{"formula": "chlorinated (-111) facet of m-HfO₂ carrying 9.2 Cl per square nanometre", "case": "top Hf atom (originally bonded to 4 O and 3 Cl) carrying 1 H (the surface has 1 Cl fewer), 1.31 nm² slab cell", "xc": "r2SCAN+rVV10", "remark": "includes the strain of a crowded layer", "Bader charge q of the hafnium atom [e]": 2.63, "outward shift of the Hf atom [Å]": -0.04, "shortest bond length between the Hf atom and the surface [Å]": 2.06, "CN of Hf to the surface (remaining bonds, excluding ligands)": 7}